PET-MAD predicts that AlB2-type VB2 (temperature: 1600) has a maximum minus minimum axial CTE (300–1600 K, uMLIP MD) of 7.1 10⁻⁶/K.